formula	space group	system	functional	remark	result	measured
HfZrN2	R-3m, No. 166	Mo incorporated on the Zr sublattice (Mo_{Zr}), substitution level 1/7	r2SCAN meta-GGA	-	lattice parameter a 3.201 angstrom; c-axis lattice parameter 15.79 angstrom; ⟨d⟩ from the doped site to its 6 NNs 2.332 angstrom; ΔV/V (per-atom volumes) -1.029 %	-
Si2CGe	P63mc	(11-20) surface, 6.9 Å film	DFT (PBEsol)	-	calculated lowest direct bandgap 0.524 eV	-
Cs4SnPb3I12	Pm, No. 6	-	DFT (PBE)	doubtful	mh* (harmonic average over directions) 2.198 mₑ	-
Sn2GeSSe5	Cm, No. 8	isolated sheet, 1L nanosheet	r2SCAN+D3(BJ)	doubtful	conduction band minimum below the vacuum level 5.49 eV	-
SnS2	Pbcn	-	r2SCAN meta-GGA	-	calculated band gap 0.00 eV	SnS2 (hexagonal, P-3m1): band gap = 2.3 eV
copper (Cu)	-	(111)-oriented surface, 8.2 Å thin film	MACE-MPA-0 (machine-learned potential)	-	surface formation energy 1.22 J/m^2	Cu (Fm-3m): mean surface energy = 1.65 J/m² (solid-vapour)
Re2SiGe	P21	(100) surface, 4.8 Å film	DFT (PBE)	-	DOS near EF (about ±0.2 eV) 0.692 states/eV per atom	-
ZrTi2N3(110)	I4/mmm, No. 139	8.8 Å thin film	RPBE	-	DOS near EF (about ±0.2 eV) 0.521 states/eV per atom	-
antimony(III) telluride (Sb2Te3)	Pnma, No. 62	isolated sheet, 2 ML	PBE+D3(BJ)	-	mean NN distance 2.903 angstrom; thickness between the outermost atoms 12.65 angstrom; average layer spacing d_avg 6.701 angstrom	-
YInTe2Cl2	Pc, No. 7	-	PBE+D3(BJ)	-	average layer spacing d_avg 6.516 angstrom	-
C1b MnPtSb(110)	-	11.0 Å thin film	BLYP	-	calculated band gap 0.00 eV	-
FeB-type zirconium monogermanide	-	-	MACE-MPA-0 (machine-learned potential)	-	E_f -0.82 eV/atom	-